r2SCAN run on RbH (space group Fm-3m), on the lattice of KH finished: relative permittivity εr (electronic contribution, averaged over directions) = 2.814, long-wavelength index of refraction (isotropic average) = 1.677, extraordinary minus ordinary refractive index = 0.000
PBEsol run on wurtzite GaP (space group P6_3mc, no. 186), (10-10) plane strained biaxially by +2%, remaining dimensions unchanged finished: mean NN distance = 2.371 Å, shortest center-to-vertex distance in the Ga coordination polyhedron = 2.371 Å, longest Ga bond length in the first coordination shell = 2.402 Å